| compound | space group | case | theory | remark | result |
|---|---|---|---|---|---|
| amorphous In-Ga-Zn oxide (In:Ga:Zn = 3:1:2) | - | O atom (bonded to 1 In, 1 Ga and 1 Zn at 1.86 to 2.17 Å), defect-free, quenched sample 1 | r2SCAN meta-GGA | such values missed their lab check; a learned potential made the glass | ¹⁷O quadrupole coupling constant (C_Q) 2.80 MHz; ηQ 0.89 |
| In-Ga-Zn oxide (amorphous, 2:2:1 metal atomic ratio) | - | In atom (neighbours O at 2.11, 2.12, 2.17, 2.34 and 2.39 Å; H at 1.89 Å; nearest metal Zn at 2.94 Å; 1.89 Å from the defect) at interstitial H (charge -1; as H on metal; nearest metals In at 1.9 Å, In at 2.0 Å, In at 2.2 Å, Zn at 2.9 Å and Ga at 3.2 Å) | HSE06 ΔSCF on r2SCAN geometries | not checked against measurements; a learned potential made the glass; usually not the lowest form at this charge; without the cell's charged background, about 0.2 eV higher per unit of positive charge | In 3d XPS binding energy shift vs. the mean over In atoms in the defect-free film -0.14 eV |
| NiAl (110), bare | - | reaction [C6H6N]* + HfCl4 → Cl* + [C6H6N]HfCl3 at a full inhibitor layer of aniline (bound by aniline → C6H6N* + ½ H2; 4.3 per nm²), less one molecule per cell,, in-plane cell area 0.92 nm², pressure of the gas 10 Pa | transition-state theory on rev-vdW-DF2//r2SCAN+rVV10 | not checked against measurements; with estimated vibrations | Ea,des of the gaseous product at 250 °C (Arrhenius) 0.90 eV; log10(k_des/s⁻¹) of the gaseous product at 250 °C 9.2 |
| substitutional Ge on the S site in freestanding 2H-WS2 monolayer | - | - | HSE06 hybrid DFT | a lower bound, as the guest's own compounds aren't counted; not checked against measurements | formation energy at q = 0 under tungsten-rich conditions with diamond-cubic germanium as the Ge source 2.41 eV; formation energy at q = 0 under sulfur-rich conditions with diamond-cubic germanium as the Ge source 3.78 eV |
| gas-phase dissociation GaMe2(iPr)⁺ → GaMe2 + iPr⁺ | - | - | ωB97M-V//ωB97X-D3(BJ) | not checked against measurements | 0 K dissociation energy 2.33 eV |
| In-Ga-Zn oxide (amorphous, 10:1:1 metal atomic ratio) | - | O atom (bonded to 3 In and 1 Ga; 3.32 Å from the defect) at interstitial H (charge -1; as H on metal; nearest metals In at 1.8 Å, In at 1.9 Å, Ga at 3.1 Å, Ga at 3.3 Å and In at 3.3 Å) | r2SCAN meta-GGA | not checked against measurements; a learned potential made the glass; usually not the lowest form at this charge; includes a lasting rearrangement of the glass; without the cell's charged background, about 0.2 eV higher per unit of positive charge; with the core hole its sign may differ | initial-state O 1s core-level shift (CLS) from the mean O binding energy in the defect-free film 0.44 eV; change in the atom's initial-state O 1s binding energy on introducing the defect -0.03 eV |
| amorphous SiO2 with 4.1 OH/nm² | - | reaction O-H* + MoO2Cl2 → O-MoO2Cl* + HCl at a full inhibitor layer of pivalic acid (bound by tBuCOOH + OH* → C5H9O2* + H2O; 2.8 per nm²), simulation cell cross-section 1.45 nm² | rev-vdW-DF2//r2SCAN+rVV10 | not checked against measurements; one patch of a glass that a learned potential made; the slab has a lower form | saddle-point energy relative to the isolated reactants 0.25 eV; activation barrier from the adsorbed state 0.74 eV; ΔE_rxn (separated reactants → adsorbed products) 0.06 eV; energy of the separated products relative to the separated reactants -0.07 eV |
| Al(CH3CH(CH2)CH3)(EtCp) adsorbed on Al-terminated RuAl(100) | - | - | rev-vdW-DF2 | - | Bader net charge Q_ads -1.10 e; adsorption-induced work function shift Δφ for a surface area of 1.61 nm² per adsorbate -0.09 eV; highest adsorbate normal-mode frequency (harmonic approximation) 3071 cm^-1 |
| amorphous form of InGaZnO4 | - | Ga atom (neighbours O at 1.84, 1.84 and 1.94 Å; H at 1.54 Å; nearest metal Ga at 3.04 Å; 1.54 Å from the defect) at an O vacancy holding two H (charge 0; as two H on metals; the missing O was bonded to 2 In and 1 Ga; nearest metals In at 2.0 Å, Ga at 2.0 Å, In at 2.9 Å, Ga at 3.6 Å and Ga at 3.9 Å) | r2SCAN ΔSCF | not checked against measurements; a learned potential made the glass; includes a lasting rearrangement of the glass | Ga 2p XPS binding energy shift vs. the mean over Ga atoms in the defect-free film -0.29 eV |
| Al2O3 | - | recoiling O atom, corundum structure, bonded to 4 Al, 190-atom cell at 0 K, kicked along [-0.2 -0.8 1 -0.17], 61° from pointing at a bonded neighbour, on a line that passes 0.9 Å from the Al atom 3.1 Å ahead, one trajectory after a recoil of 24.8 eV | r2SCAN molecular dynamics | - | recoil atom displacement after 2.62 fs 0.45 Å; recoil atom displacement after 3.97 fs 0.67 Å; recoil atom displacement after 6.12 fs 1.00 Å; recoil atom displacement after 8.5 fs 1.33 Å; recoil atom displacement after 12.48 fs 1.76 Å; recoil atom displacement after 18.43 fs 2.15 Å |
| one Sc atom on free-standing monolayer h-BN with a single B vacancy whose 3 rim atoms are replaced by O | - | - | HSE06+rVV10 on r2SCAN+rVV10 geometries | the same calculation in r2SCAN+rVV10 missed its lab check | adsorption energy at the most stable site, relative to the isolated atom (positive = bound) 1.01 eV; relative energy of the permeation transition state (reference: isolated atom) 0.90 eV; energy at the global minimum site vs. adatom on the pristine sheet -0.73 eV; energy change from an adatom on the pristine sheet to the transition state for crossing the sheet 1.18 eV |
| the reaction Ti(C6H6)2* → Ti(C6H6)* + C6H6* on Si-terminated C54-TiSi2(111) | - | - | RPBE//rev-vdW-DF2 | this method puts whole depositions too far uphill | energy of reaction with all species adsorbed separately -1.67 eV |
| gas-phase dissociation dmamp → CH2NMe2 + Me2CO | - | parent molecule: 1-dimethylamino-2-methyl-2-propoxyl radical | CCSD(T)//ωB97X-D3(BJ) | not checked against measurements | BDE(0 K) -0.28 eV |
| In-Ga-Zn oxide (amorphous, 2:1:3 metal atomic ratio) | - | O atom (bonded to 2 Ga and 1 Zn; 3.90 Å from the defect) at an O vacancy (charge +2; the missing O was bonded to 1 In, 1 Ga and 2 Zn; nearest metals Zn at 2.1 Å, Zn at 2.2 Å, In at 2.4 Å, Ga at 2.5 Å and In at 3.0 Å) | LAK on r2SCAN geometries | such values missed their lab check; a learned potential made the glass | ¹⁷O quadrupole coupling constant (C_Q) 4.00 MHz |
| 6-cation-layer rutile (P42/mnm) TiO2(100) slab in vacuum | - | 2 added O per 54 Å² on each face, bound as peroxide, 2×2 supercell | r2SCAN+rVV10 | not checked against measurements | surface relaxation of the metal-layer spacing d_1,2 compared with the bulk crystal (first layer outermost, mean of both surfaces) -0.7 %; surface relaxation of the metal-layer spacing d_2,3 compared with the bulk crystal (first layer outermost, mean of both surfaces) 1.5 %; surface relaxation of the metal-layer spacing d_3,4 compared with the bulk crystal (first layer outermost, mean of both surfaces) -0.8 % |
| gaseous Co(SiCl3)(CO)4 | - | - | PBE0-D3(BJ) | - | d(Co-Si), centre to ligand 2.268 Å; d(Co-C), centre to ligand 1.779 Å; partial charge on the central Co from IAO population analysis 0.57 e; Bader charge of the central Co atom 0.34 e |
| 4H-SiC | P63mc | interstitial N, net spin 1 μB at charge 0 and 0 μB at charge -1, in a metastable form at charge 0 | HSE06 hybrid DFT | - | trap level Et − Ev (-/0) 1.80 eV; trap depth Ec − Et (-/0) 1.34 eV |
| wurtzite gallium nitride | - | O_{N}–H_{i} center, charge 0, Cs symmetry, local vibrational mode: the 4th highest of 4, in a phonon gap | r2SCAN meta-GGA | its lab check passed, but had no case like this | harmonic frequency shift on replacing the defect's hydrogen with deuterium -6.8 cm^-1; harmonic H/D frequency ratio with the defect's H replaced by D 1.016; harmonic ¹⁶O → ¹⁸O isotope shift for the defect O atom -17.9 cm^-1 |
| thermal ALD of Rh on Rh(111) using Rh(hfac)(CO)2 followed by N2O | - | doses: 10 Pa for 2 s then 100 Pa for 10 s, with 5 s purges, hfac: hexafluoroacetylacetonate | a mean-field microkinetic model on optB88-vdW//rev-vdW-DF2 (worse than guessing on published processes) | this model missed its lab check; the model has no sink for the precursor's carbon, so any that stays limits growth; self-limited growth | net GPC (Rh, 300 °C) 2.5 atoms/nm²; net GPC (Rh, 400 °C) 5.0 atoms/nm² |
| Al7InN8 | Cm, No. 8 | Cl_{N} defect, ordered compound, not a random alloy, Wyckoff site 2a, 4 × Al at d_avg = 1.94 Å, Δμi = 0 for every element i (relative to the pure element) | HSE06 hybrid DFT | a lower state may be missing; not checked against measurements | defect formation energy E^f for a mid-gap Fermi level 1.69 eV; thermodynamically stable charge state at EF = E_VBM + Eg/2 2 e; ΔEf(q = +2) with the Fermi energy at the VBM -2.86 eV |
| TiN (100), bare | - | reaction [CH3O]* + Mo(NtBu)2(NMe2)2 → NMe2* + [CH3O]Mo(NtBu)2(NMe2) (Mo(NtBu)2(NMe2)2 = bis(tert-butylimido)bis(dimethylamido)molybdenum) at a full inhibitor layer of trimethoxy(propyl)silane (bound by Si(nPr)(OMe)3 → SiC5H13O2* + CH3O*; 1.7 per nm²), less one molecule per cell,, simulation cell cross-section 1.78 nm² | optB88-vdW//r2SCAN+rVV10 | not checked against measurements; from a constrained structure, not a true saddle; the constraint may raise the top; the products lie above the transition state | saddle-point energy relative to the isolated reactants -0.17 eV |
| ZrO2(-111) (monoclinic, hydroxylated, terminal OH 2.3/nm², bridging OH 2.3/nm², H2O 2.3/nm²) | - | band of the bend of OH bonded to two Zr (the higher in wavenumber of 2 such; 3 modes per cell), supercell cross-section 1.3 nm² | DFT (PBEsol) | not checked against measurements | IR band intensity per simulation cell (electric field along the surface normal) 5.1 km/mol |
| Ni at the Cu(111)/3C-SiC(111) coincidence interface with Si-terminated SiC | - | substitution at the most compressed Cu site, coverage one solute per 0.72 nm², 13 and 9 surface cells matched, relative rotation 13.9°, SiC strained -1.4% and -1.4% | r2SCAN meta-GGA | not checked against measurements; an idealized interface, with no sites tried inside the SiC | solute segregation energy, referenced to a substitutional site in bulk Cu (negative values favour segregation) -0.01 eV |
| InP (F-43m) with Te on 3.12% of the P sites (6.1×10²⁰ cm⁻³) | - | periodic array of neutral dopants, at the undoped r2SCAN+rVV10 lattice, no spin-orbit coupling | r2SCAN meta-GGA | not checked against measurements | shift of the valence band maximum on doping, referenced to the host atomic cores -0.043 eV; remaining spectral weight at the top of the valence band 99 %; atom-projected weight of Te at the valence band edge EV 2.9 %; shift of the conduction band minimum on doping, referenced to the host atomic cores -0.030 eV; remaining spectral weight at the bottom of the conduction band 98 %; Te character at the bottom of the conduction band 0.7 % |